The (F_i–Zn_Ga) defect complex in hexagonal gallium mononitride (charge -1, spin 1/2, about Cs symmetry, nucleus: Ga with 4 N at 1.94 to 1.96 Å, 1.94 Å from the atom with the most spin, mean of 2 alike) was studied in HSE, where its quadrupole coupling eQVzz/h of ⁶⁹Ga equals 18.9 MHz, its field-gradient asymmetry η equals 0.66, its net spin on the atom (in its Voronoi cell) equals -0.007 electrons, its net s spin on the atom (in its PAW sphere) equals -0.004 electrons, its net p spin on the atom (in its PAW sphere) equals -0.010 electrons and its net d spin on the atom (in its PAW sphere) equals 0.004 electrons.
The (Li_i–Li_Ga) defect complex in β-gallia [C2/m] (charge 0, spin 1/2, on the Ga site with 4 O at a mean 1.84 Å, about C1 symmetry, nucleus: Ga with 6 O at 1.93 to 2.06 Å, 2.0 Å from the atom with the most spin) was studied in PBEsol on HSE06 geometries (remark: a lower, rearranged state exists), where its quadrupole coupling eQVzz/h of ⁶⁹Ga equals 12.0 MHz and its net spin on the atom (in its Voronoi cell) equals -0.005 electrons.